orthorhombic holmium scandium tantalum oxide Ho2ScTaO7 [Imma]; DFT-r2SCAN; shear modulus 104 GPa; Young's modulus 262 GPa
damiaoite (PtIn2); phonons alone in r2SCAN, at 300 K; mean free path of electrons at 300 K 17.4 nm
monoclinic CaBrO2(ClO2) [C2]; DFT-r2SCAN; density 3.06 g/cm³; energy above competing phases 355 meV/atom; cohesive energy 3.04 eV/atom
tetragonal barium copper bismuth arsenide BaCuBiAs [I4/mmm], wavelength: 555, thickness: 10; DFT-r2SCAN; contrast of the reflectance between polarisations at 555 nm 3 points